With r2SCAN+rVV10, we obtain for AuNbSbTe4 [No. 14] a computed energy band gap of 0.00 eV.

Calculations on As6Ni4Sn7 [No. 148] with DFT-r2SCAN yield a computed energy band gap of 0.00 eV.

Calculations on AuMn5Pd2 [No. 123] with DFT-r2SCAN yield a computed energy band gap of 0.00 eV.

Calculations on Al2S4Ti [No. 115] with HSE06+D3 yield a computed energy band gap of 0.86 eV.

With an optimally tuned hybrid with spin-orbit coupling, we obtain for O3PRb [No. 71] a computed energy band gap of 9.14 eV.

Calculations on LaInS2 [I41/amd] with DFT-HSE06 yield a computed energy band gap of 0.16 eV.

Calculations on Li5N [No. 71] with DFT-r2SCAN yield a computed energy band gap of 0.00 eV.

With DFT-r2SCAN, we obtain for Mn3Pd5 [No. 65] a computed energy band gap of 0.00 eV.

Calculations on B24C3O2 [No. 8] with DFT-HSE06 yield a computed energy band gap of 3.42 eV.

Calculations on Be3F12O16SeTe8 [No. 1] with G0W0 with spin-orbit coupling yield a computed energy band gap of 5.32 eV.

Calculations on AsCrCs2F6InMn [No. 4] with r2SCANh yield a computed energy band gap of 2.15 eV.

With DFT-HSE06, we obtain for AsBaCuMnTe [No. 129] a computed energy band gap of 1.02 eV.